Simulation summary

Q: What does GGA-PBE give for VTaO4(010) (Cmmm, #65) (6.7 Å thick film)?
A: The specific surface energy is 0.40 J/m2.

Q: What does vdW-DF-C09 give for PtPdGeSi(110) (Pmc2_1, #26) (9.3 Å thick film) (remark: doubtful: it includes the strain energy of another functional's geometry)?
A: The specific surface energy is 1.46 J/m2.

Q: What does PET-MAD-S 1.6 (machine-learned potential) give for the (11-20) surface of In3Al2As2Sb3 (R3m) (8.9 Å film)?
A: The specific surface energy is 0.50 J/m2.

Q: What does MACE-MPA-0 (machine-learned potential) give for KLaTi2O6(100) (I-42m, #121) (10.9 Å thick film)?
A: The specific surface energy is 0.71 J/m2.

Task: estimate the SevenNet-l3i5 (machine-learned potential) result for the (110) surface of AlTaO4 (I41md) (9.2 Å film).
Answer: specific surface energy 1.00 J/m2

Task: estimate the r²SCAN result for SrFe2As2(101) (I4/mmm, #139) (7.5 Å thick film) (remark: doubtful: it includes the strain energy of another functional's geometry).
Answer: specific surface energy 0.47 J/m2

Q: What does r²SCAN give for the (11-20) surface of Mg3ZnO4 (R-3m) (6.0 Å film) (remark: doubtful: it includes the strain energy of another functional's geometry)?
A: The specific surface energy is 2.20 J/m2.

Task: estimate the GGA-PBEsol result for rhombohedral Ni3C(10-10) (3.9 Å thick film).
Answer: specific surface energy 2.63 J/m2